r2SCAN meta-GGA run on InAl₂N₃ (indium aluminum nitride), (11-20)-oriented film, about 10 Å thick (on the ordered crystal's own axes), with Ga for the outermost In finished: VBM depth below vacuum = 5.64 eV